At the r2SCAN + dilute-defect thermodynamics level, Zr4Al3 (P6/mmm) (0.2 at.% excess Zr) (remark: this method missed its lab check on diffusion in compounds; a lower path may exist) shows an in-plane (⟂ c) effective diffusion activation energy at 300 °C, Zr vacancy mechanism, including formation and migration terms of 5.96 eV, a basal-plane apparent activation energy for diffusion by the Al interstitial mechanism at 300 °C, formation plus migration of 5.48 eV and a basal-plane apparent activation energy for diffusion by the Zr interstitial mechanism at 300 °C, formation plus migration of 4.67 eV.